DFT-HSE06 gives Ni<sub>2</sub>WTa<sub>3</sub> (Fmm2) an energy of formation of -0.12 eV per atom.
DFT-PBEsol predicts that Pt<sub>2</sub>CoMo (Cmcm) has an energy of formation of -0.21 eV per atom.
DFT-HSE06 gives Al<sub>7</sub>P<sub>5</sub>Sb<sub>2</sub> (R3m) an energy of formation of -0.54 eV per atom.
MACE-MPA-0 (machine-learned potential) gives ordered In<sub>0.6</sub>Al<sub>0.4</sub>P<sub>0.4</sub>As<sub>0.6</sub> (R3m) an energy of formation of -0.32 eV per atom.
PET-OMat-S (machine-learned potential) predicts that ordered Ga<sub>0.5</sub>Al<sub>1.5</sub>NSb (P3m1) has an energy of formation of -0.25 eV per atom.
DFT-PBEsol gives ZnCoCa<sub>2</sub>O<sub>2</sub>Se<sub>2</sub> (P3m1) (remark: not the ground state) an energy of formation of -1.64 eV per atom.
RPA@r2SCAN gives B2CTe (I-42d) an energy of formation of 0.39 eV per atom.
PET-OMat-S (machine-learned potential) predicts that Al<sub>3</sub>Mo (P4/mmm) has an energy of formation of -0.02 eV per atom.
MACE-MPA-0 (machine-learned potential) predicts that silver hexathiohypodiphosphate (Imm2) has an energy of formation of -0.14 eV per atom.
rVV10 gives Zr<sub>2</sub>Te<sub>3</sub>SeCl<sub>4</sub> (Cm) an energy of formation of -1.28 eV per atom.
DFT-PBEsol predicts that Zn<sub>4</sub>SnSe<sub>5</sub> (Imm2) has an energy of formation of -0.52 eV per atom.
SCAN predicts that Sn<sub>2</sub>YAg (P4/mmm) has an energy of formation of -0.50 eV per atom.
DFT-HSE06 predicts that Ga<sub>2</sub>BaB<sub>2</sub>O<sub>7</sub> (R32) has an energy of formation of -2.44 eV per atom.
PET-OMAD-S (machine-learned potential) gives Ga<sub>3</sub>Rh<sub>2</sub>RuSc<sub>3</sub> (P-62m) an energy of formation of -0.79 eV per atom.
PET-OMat-S (machine-learned potential) predicts that AuAgPt<sub>8</sub> (P2/m) has an energy of formation of -0.01 eV per atom.
RPA@r2SCAN gives BaSrRhNiO6 (F-43m) (remark: doubtful: it includes the strain energy of another functional's geometry) an energy of formation of -1.72 eV per atom.
WC gives RuTi<sub>2</sub> (P-3m1) an energy of formation of -0.46 eV per atom.
vdW-DF-cx predicts that Sn<sub>2</sub>PtSe<sub>6</sub> (R-3) (remark: doubtful: it includes the strain energy of another functional's geometry) has an energy of formation of -0.41 eV per atom.
DFT-r2SCAN predicts that Pd<sub>2</sub>BaP<sub>2</sub> (P4/mmm) has an energy of formation of -0.91 eV per atom.
DFT-PBEsol predicts that TiScN (P3m1) has an energy of formation of -1.34 eV per atom.
DFT-r2SCAN gives Au<sub>4</sub>AgBa<sub>2</sub>As<sub>3</sub> (P-4m2) an energy of formation of -0.59 eV per atom.
DFT (LDA) predicts that RhAsS (Pca2<sub>1</sub>) (remark: doubtful: it includes the strain energy of another functional's geometry) has an energy of formation of -0.76 eV per atom.
DFT (LDA) gives Mo<sub>2</sub>ZrN (P4/nmm) (remark: doubtful: it includes the strain energy of another functional's geometry) an energy of formation of -1.04 eV per atom.
DFT-r2SCAN predicts that ordered BeSn<sub>0.5</sub>Ge<sub>0.5</sub>As<sub>2</sub> (I-4) has an energy of formation of -0.24 eV per atom.
DFT-PBEsol gives Cu<sub>4</sub>La (I4/mmm) an energy of formation of -0.03 eV per atom.
RPA@r2SCAN predicts that CdLi<sub>4</sub>N<sub>2</sub> (R-3m) has an energy of formation of -0.33 eV per atom.
PET-MAD-S 1.6+D3(BJ) (machine-learned potential) gives RbAu3Se2 (P-3m1) an energy of formation of -0.45 eV per atom.
DFT-PBEsol predicts that RuRh3 (Pm-3m) has an energy of formation of 0.03 eV per atom.
PET-OMAD-S (machine-learned potential) gives BiAuCa<sub>2</sub> (Fm-3m) an energy of formation of -0.83 eV per atom.
mBEEF gives ordered Ba<sub>0.5</sub>Sr<sub>0.5</sub>SnTe<sub>2</sub> (P2/m) an energy of formation of -1.04 eV per atom.
TM predicts that IrMoNbZr (F-43m) has an energy of formation of -0.44 eV per atom.
DFT (LDA) gives GaGeO<sub>3</sub> (P-31m) (remark: doubtful: it includes the strain energy of another functional's geometry) an energy of formation of -1.95 eV per atom.